crystal & space group & experiment & functional & remark & result \\
\hline
AgBiK2 & Cmcm, no. 63 & - & r2SCAN+rVV10 & - & maximum eigenvalue of the hole effective-mass tensor 2.00 m₀; energy separation between the highest and second-highest valence bands at the VBM k-point 0.39 eV; closest approach in energy of the next band to the lowest conduction band in the vicinity of the CBM 0.13 eV; smallest separation ΔE_min to the next band for near-edge hole states 0.20 eV; average effective mass of the heavier carrier 1.86 m₀; contrast in directionality between electrons and holes 1.8 \\
As2SSn & P21/m, no. 11 & - & r2SCAN+rVV10 & or more & maximum eigenvalue of the hole effective-mass tensor 50 m₀ \\
S2SnSr & Fd-3m, no. 227 & - & r2SCAN & - & maximum eigenvalue of the hole effective-mass tensor 0.71 m₀; energy separation between the highest and second-highest valence bands at the VBM k-point 0.32 eV; closest approach in energy of the next band to the lowest conduction band in the vicinity of the CBM 0.49 eV; smallest separation ΔE_min to the next band for near-edge hole states 0.23 eV; largest effective mass of either carrier type along any direction 0.71 m₀ \\
GaGeSe & R-3m, no. 166 & - & r2SCAN+rVV10 & - & maximum eigenvalue of the hole effective-mass tensor 1.08 m₀; energy separation between the highest and second-highest valence bands at the VBM k-point 0.13 eV; closest approach in energy of the next band to the lowest conduction band in the vicinity of the CBM 1.02 eV; smallest separation ΔE_min to the next band for near-edge hole states 0.03 eV; absolute CBM offset between spin channels 0.00 eV; magnitude of the exchange splitting of the valence band edge 0.00 eV \\
AlSb & F-43m & hole mass 0.4 m_e (zincblende, 300 K) & r2SCAN+rVV10 & - & maximum eigenvalue of the hole effective-mass tensor 0.38 m₀; energy separation between the highest and second-highest valence bands at the VBM k-point 0.00 eV; closest approach in energy of the next band to the lowest conduction band in the vicinity of the CBM 0.24 eV; smallest separation ΔE_min to the next band for near-edge hole states 0.00 eV; absolute CBM offset between spin channels 0.00 eV; magnitude of the exchange splitting of the valence band edge 0.00 eV \\
IInTe & P21/c, no. 14 & - & r2SCAN+rVV10 & - & maximum eigenvalue of the hole effective-mass tensor 2.65 m₀; energy separation between the highest and second-highest valence bands at the VBM k-point 0.09 eV; closest approach in energy of the next band to the lowest conduction band in the vicinity of the CBM 0.09 eV; smallest separation ΔE_min to the next band for near-edge hole states 0.00 eV; lightest in-plane hole effective mass 1.05 m₀; valence-band effective mass ratio of the heaviest to the lightest in-plane direction 1.4 \\
Ca2FeN2 & C2/m, no. 12 & - & r2SCAN & - & maximum eigenvalue of the hole effective-mass tensor 47.71 m₀; energy separation between the highest and second-highest valence bands at the VBM k-point 0.45 eV; closest approach in energy of the next band to the lowest conduction band in the vicinity of the CBM 0.00 eV; smallest separation ΔE_min to the next band for near-edge hole states 0.29 eV; absolute CBM offset between spin channels 0.00 eV; magnitude of the exchange splitting of the valence band edge 0.00 eV \\
scandium oxyiodide & P4/nmm, no. 129 & - & r2SCAN+rVV10 & - & maximum eigenvalue of the hole effective-mass tensor 7.18 m₀; energy separation between the highest and second-highest valence bands at the VBM k-point 0.16 eV; closest approach in energy of the next band to the lowest conduction band in the vicinity of the CBM 0.00 eV; smallest separation ΔE_min to the next band for near-edge hole states 0.00 eV; absolute CBM offset between spin channels 0.00 eV; magnitude of the exchange splitting of the valence band edge 0.00 eV \\